Computed values

r²SCAN run on γ′-Fe₄N(110) slab (Pm3̄m, no. 221), terminated by half a plane of Fe, with Fe₂N beneath finished: outward relaxation of surface Fe atoms relative to the slab center = -0.23 Å
r²SCAN run on Se3 Ti2(0001) slab (R3̄, no. 148), terminated by half a plane of Ti, with 3 Se beneath finished: outward relaxation of surface Ti atoms relative to the slab center = -0.47 Å
r²SCAN run on KErW2O8 (C2/c), (110) surface, ending in O over 2 O finished: outward relaxation of surface O atoms relative to the slab center = 0.01 Å
r²SCAN run on ZnAs (Pbca), (100) surface, ending in As over Zn finished: outward relaxation of surface As atoms relative to the slab center = 0.27 Å
r²SCAN run on B2 Ca1 O8 Si2(001) slab (P1̄, no. 2), O-terminated, with 2 O beneath finished: outward relaxation of surface O atoms relative to the slab center = -1.07 Å
r²SCAN+rVV10 run on vacancy-ordered double perovskite Cs2TeBr6 (Fm-3m), (111) surface, ending in CsBr3 over Te finished: outward relaxation of surface Br atoms relative to the slab center = 0.01 Å, outward relaxation of surface Cs atoms relative to the slab center = -0.18 Å
r²SCAN run on Al9 La2 Rh3(110) slab (Cmcm, no. 63), Al-terminated, with LaRh₂Al₅ beneath finished: outward relaxation of surface Al atoms relative to the slab center = -0.16 Å
r²SCAN run on Co2 Ir3(0001) slab (R3̄m, no. 166), Ir-terminated, with Co, Ir and Co beneath finished: outward relaxation of surface Ir atoms relative to the slab center = -0.02 Å